Computed values

According to PET-MAD-S 1.6 (machine-learned potential), TaMo2 (space group Fd-3m) has an isotropic shear modulus μ (Hill approximation) of 101.5 GPa, a VRH Young's modulus of 263.8 GPa, a c$_{11}$ of 339.6 GPa, a c$_{12}$ of 159.2 GPa, a c$_{44}$ of 109.8 GPa and a Poisson's ratio (Hill) of 0.299.

According to r2SCAN+rVV10+SOC, trigonal Hf$_3$S$_2$Se$_2$Te$_2$ (space group P3m1) has an E$_{form}$ of -1.45 eV atom⁻¹.